Computed values

Crystal	Symmetry	Method	Average distance from Zr to its 6 nearest neighbors [Å]
ZrAl4SiO10	Amm2	DFT (r2SCAN)	2.085